According to SCAN, orthorhombic Cr2OSBr2 (space group Pmm2) (remark: doubtful: it includes the strain energy of another functional's geometry) has a ΔHf of -1.39 eV atom⁻¹.
At the SevenNet-0 (machine-learned potential) level, orthorhombic TlGaZr2O6 (space group Amm2) shows a ΔHf of -2.32 eV atom⁻¹.
According to PET-MAD-S 1.6+D3(BJ) (machine-learned potential), trigonal TiSnSe4 (space group P3m1) has a ΔHf of -0.84 eV atom⁻¹.
According to TPSS, rhombohedral PtNi5Al2 (space group R-3m) (remark: doubtful: it includes the strain energy of another functional's geometry) has a ΔHf of -0.40 eV atom⁻¹.
At the PET-OMat-S+D3(BJ) (machine-learned potential) level, monoclinic CsInS3 (space group P2_1/c) shows a ΔHf of -0.83 eV atom⁻¹.
At the PET-MAD-S 1.6 (machine-learned potential) level, cubic K2RbSbCl6 (space group Fm-3m) shows a ΔHf of -1.67 eV atom⁻¹.
At the GGA-PBE level, monoclinic NaLiTaO2 (space group Cm) shows a ΔHf of -1.62 eV atom⁻¹.
At the SevenNet-0 (machine-learned potential) level, hexagonal InBN2 (space group P-62m) (remark: doubtful: it includes the strain energy of another functional's geometry) shows a ΔHf of -0.10 eV atom⁻¹.
According to PET-MAD-S 1.6+D3(BJ) (machine-learned potential), cubic InAlSb2 (space group F-43m) has a ΔHf of -0.20 eV atom⁻¹.
According to SevenNet-0+D3(BJ) (machine-learned potential), rhombohedral InScO3 (space group R3m) has a ΔHf of -2.61 eV atom⁻¹.
According to r²SCAN, W2GeSiO8 (space group I-4) has a ΔHf of -1.93 eV atom⁻¹.
At the PW91 level, tetragonal ZnFeO2 (space group P4/mmm) (remark: doubtful: it includes the strain energy of another functional's geometry) shows a ΔHf of -1.03 eV atom⁻¹.
At the GGA-PBE level, rhombohedral HgPbAsBi (space group R3m) shows a ΔHf of 0.18 eV atom⁻¹.
At the PET-OMat-S (machine-learned potential) level, a free-standing 2D crystal of HfMoSe2Te2 shows a ΔHf of -0.62 eV atom⁻¹.
At the r²SCAN level, tetragonal FePt2Ni (space group P4/mmm) (remark: doubtful: it includes the strain energy of another functional's geometry) shows a ΔHf of -0.24 eV atom⁻¹.
According to DFT-LDA, cubic Zr4CN3 (space group Pm-3m) has a ΔHf of -1.97 eV atom⁻¹.
According to GGA-PBEsol, monoclinic scandium tantalate (space group P2_1/c) has a ΔHf of -3.22 eV atom⁻¹.
When MoN (phase not stated) is measured, the formation enthalpy is -70 kJ/mol. At the PBE+D3(BJ) level, delta1-molybdenum mononitride shows a ΔHf of -0.41 eV atom⁻¹.
According to GGA-PBEsol, tetragonal PbSi4Ge5 (space group I-4m2) (remark: doubtful: it includes the strain energy of another functional's geometry) has a ΔHf of 0.12 eV atom⁻¹.
According to AM05, 2H delafossite AuAlO2 (remark: doubtful: it includes the strain energy of another functional's geometry) has a ΔHf of -1.87 eV atom⁻¹.
At the optB86b-vdW level, orthorhombic Ta8N5 (space group Cmmm) (remark: doubtful: it includes the strain energy of another functional's geometry) shows a ΔHf of -1.00 eV atom⁻¹.
At the PBE+U level, hexagonal Gd2Re3Os (space group P6_3/mmc) shows a ΔHf of -0.14 eV atom⁻¹.
At the r2SCAN+D3(BJ) level, cubic Cd4Te3Se (space group P-43m) (remark: doubtful: it includes the strain energy of another functional's geometry) shows a ΔHf of -0.55 eV atom⁻¹.
At the MACE-MPA-0 (machine-learned potential) level, orthorhombic bismuth tantalate (space group Cmmm) (initial space group P2/m) shows a ΔHf of -2.29 eV atom⁻¹.